[PBEsol] Ba2RuTaO6 (space group P4/mmm), +2% biaxial strain in the (001) plane: net magnetization = 0.12 μB per atom
[r2SCAN] Sc3InN4 (space group C2/m, monoclinic), C2/m configuration, 42% heteroatomic pairs: theoretical band gap = 1.12 eV